Calculated properties

Q: What does GGA-PBEsol give for the (110) surface of D03 Ta3W (Fm-3m) (6.9 Å film)?
A: The theoretical band gap is 0.00 eV.

Q: What does N12 give for a neutral S monovacancy (v_{S}) (next to 2 Mo and 1 V) in a sheet of MoVS₄ (36-atom supercell)?
A: The density of states within about 0.4 eV of the Fermi level is 0.463 states/eV per atom.

Task: estimate the r2SCAN+D3(BJ) result for Hf substituting for Cd (Hf_{Cd}) in rocksalt cadmium selenide (dopant: Hf, 12.5%).
Answer: theoretical widest gap near the Fermi level 0.263 eV and theoretical gap between filled and empty levels 0.000 eV
When undoped CdSe (hexagonal, P63mc) is measured, the band gap is 1.75 eV.

Task: estimate the LDA result for a 2D slab of Cr₂Se₂ClI (Pmm2) (layer count 1) (remark: doubtful).
Answer: electron affinity 6.17 eV